Computed values

According to DFT-r2SCAN, Cu6Zn3As4S12 [R3] has an occupation n_4p per As atom of 2.8, an occupation n_3p per S atom of 4.8 and an occupied S 3p band center relative to the valence band maximum of -4.37 eV.